* β-Ga2O3, In_{Ga}-Ca_{Ga} associate, charge 0, spin 1/2, on the Ga site with 6 O at a mean 2.00 Å and the Ga site with 6 O at a mean 2.00 Å, about C1 symmetry, nucleus: Ga with 6 O at 1.94 to 2.08 Å, 4.39 Å from the atom with the most spin: PBEsol on HSE06 geometries (remark: the isotropic part lacks core polarization) Fermi contact term for ⁶⁹Ga -10.8 MHz, anisotropic part (A∥ − a_iso)/2 of the ⁶⁹Ga hyperfine interaction 0.77 MHz
* α-GaN, N_{i}-Sc_{Ga} associate, charge +2, spin 1/2, about Cs symmetry, nucleus: Ga with 4 N at 1.92 to 1.97 Å, 4.68 Å from the atom with the most spin, mean of 2 alike: DD-PBE0 on HSE06 geometries (remark: the isotropic part lacks core polarization) Fermi contact term for ⁶⁹Ga 4.18 MHz, anisotropic part (A∥ − a_iso)/2 of the ⁶⁹Ga hyperfine interaction 0.82 MHz